the reaction HCOOH* → HCO* + OH* on Mo(110) precovered with 10.7 F per nm², 1.12 nm² cell
functional: harmonic transition-state theory on optB88-vdW//rev-vdW-DF2
remark: the same calculation in rev-vdW-DF2 missed its lab check on clean surfaces' barriers; the layer rearranges into a higher form than its reference, and a lower one may exist; the layer has a lower arrangement that the search missed; the barrier may be too high, as the path starts above the reactants' lowest state
log10 of the forward rate constant in s⁻¹ (200 °C): 8.2
log10 of the forward rate constant in s⁻¹ (300 °C): 9.0
log10 of the forward rate constant in s⁻¹ (400 °C): 9.6
log10 of the backward rate constant in s⁻¹ (300 °C, per site at unit coverages): -4.9